Computed values

According to DFT-PBE, Ti6CN5 (C2/m) has an average volume per atom of 9.7 Å^3/atom.

According to DFT (r2SCAN), the SrSnP (1 0 0) surface (P4/nmm) (film 8.6 angstroms in thickness) has a WF of 3.34 eV.

At the DFT (r2SCAN) level, the (101) surface of VSb2 (I4/mcm) (8.4 Å film) (remark: doubtful: it includes the strain energy of another functional's geometry) shows a γ_surf of 0.70 J m-2.

At the DFT-PBEsol level, the neutral Si vacancy (site 4 of 6) in Si6Ge5Sn (P3m1) (pure-element reservoirs, 36-atom supercell) (remark: doubtful: it includes the strain energy of another functional's geometry) shows a defect formation energy of 2.29 eV.

According to DFT-PBE, the neutral Se vacancy (next to 3 Cd and 1 Hg) in ordered Cd0.5Hg0.5Se (P3m1) (pure-element reservoirs, 36-atom supercell) has a defect formation energy of 1.75 eV.

At the PBE+D3(BJ) level, Re3MoS5Se3 (Pm) shows a heat of formation of -0.47 eV atom⁻¹.

At the PW91 level, Ge replacing Si (site 2 of 2) in ordered Hf0.5Zr0.5SiO4 (I-4m2) (1 of 6 replaced) shows a computed maximum bandgap in the neighbourhood of the Fermi energy of 4.808 eV and a computed occupied-unoccupied gap of 4.808 eV.

According to DFT-PBEsol, PdNiSi2 (Pmn21) (remark: without LO-TO splitting) has a top zone-centre optical mode of 435 1/cm.

At the DFT-PBEsol level, Zr3CN2 (I4/mmm) shows a heat of formation of -1.66 eV atom⁻¹.

In experiments on VSi2 (P6222), the formation enthalpy is -125.52 kJ/mol (298 K). At the DFT-PBEsol level, vanadium disilicide (Fddd) (remark: doubtful: it includes the strain energy of another functional's geometry) shows a heat of formation of -0.57 eV atom⁻¹.

According to WC, the neutral Nb self-interstitial in niobium monophosphide (P-6m2) (in the phosphorus-rich limit, using a cell of 36 atoms) (remark: doubtful: it includes the strain energy of another functional's geometry) has a defect formation energy of 7.54 eV.

At the PBE+D3(BJ) level, a sheet of HfSnS2Se2 (P2/m) (3-layer-thick film) shows an average nearest-neighbor distance of 2.600 Å, a thickness d from the bottommost to the topmost atom of 15.35 Å and an average layer spacing d_avg of 6.027 Å.

According to PBEsol+D3(BJ), neutral Zn on the Mg site (site 2 of 2) in ordered Mg0.8Zn0.2O (R-3m) (pure-element reservoirs, 40-atom supercell) (remark: doubtful: it includes the strain energy of another functional's geometry) has a defect formation energy of 2.68 eV.

At the PET-OMat-S (machine-learned potential) level, A15 Nb3Sb shows a G_VRH of 52.69 GPa, a VRH-averaged elastic modulus E of 141.8 GPa, a C11 of 237.0 GPa, a C12 of 111.9 GPa, a C44 of 46.97 GPa and a ν_VRH of 0.346.

According to AM05, the YSc2N3 (1 1 0) surface (I4/mmm) (film 6.9 angstroms in thickness) has a valence band maximum below the vacuum level of 2.85 eV.

According to PET-OMAD-S (machine-learned potential), the (010) surface of SnSiO4 (Cmmm) (16.1 Å film) has a γ_surf of 1.30 J m-2.